DFT results

hexagonal Cu6LaCa2 [P6/mmm, hexagonal], (0001) face, Ca2La-terminated, with 6 Cu beneath and, on the other side, terminated by 6 Cu, with Ca2La beneath; r2SCAN; averaged surface energy E_surf: 1.05 J/m^2; mean surface stress (f_xx + f_yy)/2 (tension positive): 0.4 N/m
rhombohedral Hf5Ga2N3 [R-3m, rhombohedral], (0001) face, Hf-terminated, with N and Hf beneath and, on the other side, Ga-terminated, with Hf and N beneath; r2SCAN; averaged surface energy E_surf: 2.27 J/m^2; mean surface stress (f_xx + f_yy)/2 (tension positive): 2.0 N/m
tetragonal Zr4N3 [I4/mmm, tetragonal], (101) face, Zr-terminated, with ZrN beneath and, on the other side, ZrN-terminated, with ZrN and ZrN beneath; r2SCAN; averaged surface energy E_surf: 2.22 J/m^2; mean surface stress (f_xx + f_yy)/2 (tension positive): 2.1 N/m
tetragonal Zn12Er [I4/mmm, tetragonal], (100) face, terminated by a half layer of Zn, with Zn and 4 Zn beneath and, on the other side, terminated by a half layer of Zn, with ErZn4 beneath; r2SCAN; averaged surface energy E_surf: 1.18 J/m^2; mean surface stress (f_xx + f_yy)/2 (tension positive): 1.4 N/m
monoclinic Y5La11O24 [C2, monoclinic], (110) face, LaO2-terminated, with Y2O2, LaO2 and LaO3 beneath and, on the other side, La3O4-terminated, with LaO2 beneath; r2SCAN; averaged surface energy E_surf: 0.96 J/m^2; offset of the empty surface band minimum below the bulk CBM: 0.37 eV; mean surface stress (f_xx + f_yy)/2 (tension positive): 0.4 N/m
tetragonal CoFe7 [P4/mmm, tetragonal], (001) face, terminated by 2 Fe, with 2 Fe and FeCo beneath and, on the other side, terminated by 2 Fe, with FeCo beneath; r2SCAN; averaged surface energy E_surf: 2.50 J/m^2; mean surface stress (f_xx + f_yy)/2 (tension positive): 1.8 N/m
rhombohedral Zr2Te3 [R-3, rhombohedral], (2-1-13) face, terminated by Te (out of Zr3Te2), with Zr beneath and, on the other side, terminated by 2 Te, with Zr3Te (out of Zr3Te2) and 2 Te beneath; r2SCAN+rVV10; averaged surface energy E_surf: 0.76 J/m^2; mean surface stress (f_xx + f_yy)/2 (tension positive): -0.1 N/m
tetragonal InCu2Ho2 [P4/mbm, tetragonal], (110) face, terminated by a half layer of Ho, with 2 In beneath and, on the other side, terminated by a half layer of Ho, with Cu beneath; r2SCAN; averaged surface energy E_surf: 1.41 J/m^2; mean surface stress (f_xx + f_yy)/2 (tension positive): 0.9 N/m
orthorhombic Zn3Y2Ge [Fmmm, orthorhombic], (010) face, YZnGe-terminated, with YZn2 beneath and, on the other side, YZn2-terminated, with YZnGe beneath; r2SCAN; averaged surface energy E_surf: 1.48 J/m^2; mean surface stress (f_xx + f_yy)/2 (tension positive): 1.4 N/m
AuBe5-type Ni5Zr, (111) face, Ni-terminated, with Ni and Zr beneath and, on the other side, terminated by 3 Ni, with Zr beneath; r2SCAN; averaged surface energy E_surf: 2.32 J/m^2; mean surface stress (f_xx + f_yy)/2 (tension positive): 1.1 N/m
orthorhombic CoMo2B2 [Immm, orthorhombic], (001) face, Mo-terminated, with Mo beneath and, on the other side, CoB2-terminated, with Mo beneath; r2SCAN; averaged surface energy E_surf: 3.75 J/m^2; mean surface stress (f_xx + f_yy)/2 (tension positive): 3.5 N/m
monoclinic SnCdCu2Te3S [Cm, monoclinic], (110) face, terminated by a half layer of Cd, with Te beneath; r2SCAN+rVV10; averaged surface energy E_surf: 0.52 J/m^2; mean surface stress (f_xx + f_yy)/2 (tension positive): 0.3 N/m
tetragonal Mo5B2P [I4/mcm, tetragonal], (110) face, terminated by a half layer of Mo, with Mo2P2 beneath and, on the other side, terminated by a half layer of Mo, with B beneath; r2SCAN; averaged surface energy E_surf: 2.86 J/m^2; mean surface stress (f_xx + f_yy)/2 (tension positive): 3.4 N/m
tetragonal Pd5YAs [P4/mmm, tetragonal], (101) face, Pd-terminated, with Pd and Pd beneath and, on the other side, Pd-terminated, with Pd and YAs beneath; r2SCAN; averaged surface energy E_surf: 1.43 J/m^2; mean surface stress (f_xx + f_yy)/2 (tension positive): 0.4 N/m
L12 MgAg3 [Pm-3m], (110) surface, ending in MgAg over 2 Ag and, on the other side, ending in 2 Ag over MgAg; r2SCAN; averaged surface energy E_surf: 1.07 J/m^2; mean surface stress (f_xx + f_yy)/2 (tension positive): 0.5 N/m
CaIrIn2Ga2 [Pmma], (100) surface, ending in Ga over In and, on the other side, ending in In over CaIrGa; r2SCAN; averaged surface energy E_surf: 1.30 J/m^2; mean surface stress (f_xx + f_yy)/2 (tension positive): 0.0 N/m
tetragonal Ga4PdIr3Ca2 [P-4m2, tetragonal], (100) face, CaIrPdGa2-terminated, with CaIr2Ga2 beneath and, on the other side, CaIr2Ga2-terminated, with CaIrPdGa2 beneath; r2SCAN; averaged surface energy E_surf: 1.34 J/m^2; mean surface stress (f_xx + f_yy)/2 (tension positive): 1.1 N/m
Ca2Au2Pb [P4/mbm], (110) surface, ending in half a plane of Ca over 2 Pb and, on the other side, ending in half a plane of Ca over Au; r2SCAN; averaged surface energy E_surf: 0.78 J/m^2; mean surface stress (f_xx + f_yy)/2 (tension positive): 1.0 N/m
hexagonal InAuGd [P-62m, hexagonal], (11-21) face, AuIn-terminated, with Gd beneath and, on the other side, terminated by 2 Au, with 2 Gd beneath; r2SCAN; averaged surface energy E_surf: 1.05 J/m^2; mean surface stress (f_xx + f_yy)/2 (tension positive): 1.2 N/m
Mg2Sn2As3P [C2], (001) surface, ending in half a plane of As over Mg; r2SCAN+rVV10; averaged surface energy E_surf: 0.87 J/m^2; offset of the empty surface band minimum below the bulk CBM: 0.34 eV; mean surface stress (f_xx + f_yy)/2 (tension positive): 2.0 N/m
monoclinic PtNi3Y4 [Pm, monoclinic], (001) face, Y-terminated, with Ni, Ni, Y, Y and Ni beneath and, on the other side, Y-terminated, with Pt beneath; r2SCAN; averaged surface energy E_surf: 1.44 J/m^2; mean surface stress (f_xx + f_yy)/2 (tension positive): 1.8 N/m
monoclinic CrSc2F8 [C2/m, monoclinic], (221) face, terminated by F (out of CrF2), with 2 F, Sc (out of ScF) and ScF beneath and, on the other side, terminated by F (out of ScF), with CrF (out of CrF2) and 2 F beneath; r2SCAN+U; averaged surface energy E_surf: 0.45 J/m^2; mean surface stress (f_xx + f_yy)/2 (tension positive): 0.5 N/m
orthorhombic IrMnZr [Imma, orthorhombic], (001) face, Zr-terminated, with 2 Ir and Zr beneath and, on the other side, terminated by 2 Mn, with Zr beneath; r2SCAN; averaged surface energy E_surf: 2.33 J/m^2; mean surface stress (f_xx + f_yy)/2 (tension positive): 2.0 N/m
tetragonal AuPt3Sr2Si4 [P-4m2, tetragonal], (001) face, terminated by a half layer of Sr, with Pt beneath and, on the other side, terminated by a half layer of Sr, with Si beneath; r2SCAN; averaged surface energy E_surf: 1.21 J/m^2; mean surface stress (f_xx + f_yy)/2 (tension positive): 0.0 N/m
Cu4CdZnSn2S8 [P-42m], (102) surface, ending in S over Cu2ZnSnS2 and, on the other side, ending in Cu2CdSnS4 over S; r2SCAN; averaged surface energy E_surf: 0.56 J/m^2; mean surface stress (f_xx + f_yy)/2 (tension positive): 0.4 N/m
orthorhombic Ba2LaCu3O7 (LaBCO) [Pmmm, orthorhombic], (001) face, Cu-terminated, with 2 O beneath and, on the other side, Ba-terminated, with O beneath; r2SCAN; averaged surface energy E_surf: 0.86 J/m^2; mean surface stress (f_xx + f_yy)/2 (tension positive): 1.8 N/m
orthorhombic InAu3Ca3 [Pnma, orthorhombic], (101) face, Ca-terminated, with Ca and Au2In beneath and, on the other side, Ca-terminated, with Ca and In beneath; r2SCAN; averaged surface energy E_surf: 0.79 J/m^2; mean surface stress (f_xx + f_yy)/2 (tension positive): 0.7 N/m
Co8Pd [I4/mmm], (100) surface, ending in Co over 2 Co and, on the other side, ending in Co2Pd over Co; r2SCAN; averaged surface energy E_surf: 2.42 J/m^2; mean surface stress (f_xx + f_yy)/2 (tension positive): 1.8 N/m
UIrGa5 [P4/mmm], (100) surface, ending in 3 Ga over UIrGa2 and, on the other side, ending in UIrGa2 over 3 Ga; r2SCAN; averaged surface energy E_surf: 1.43 J/m^2; mean surface stress (f_xx + f_yy)/2 (tension positive): 1.2 N/m
tetragonal ZnAg4Ca5 [P4/mmm, tetragonal], (100) face, terminated by 5 Ca, with Ag4Zn beneath and, on the other side, Ag4Zn-terminated, with 5 Ca beneath; r2SCAN; averaged surface energy E_surf: 0.84 J/m^2; mean surface stress (f_xx + f_yy)/2 (tension positive): 0.2 N/m
orthorhombic W5Nb [Cmmm, orthorhombic], (010) face, terminated by a half layer of NbW, with 2 W beneath; r2SCAN; averaged surface energy E_surf: 4.06 J/m^2; mean surface stress (f_xx + f_yy)/2 (tension positive): 2.7 N/m
MoNiP [P-62m], (0001) surface, ending in Ni3P2 over Mo3P and, on the other side, ending in Mo3P over Ni3P2; r2SCAN; averaged surface energy E_surf: 2.40 J/m^2; mean surface stress (f_xx + f_yy)/2 (tension positive): 2.4 N/m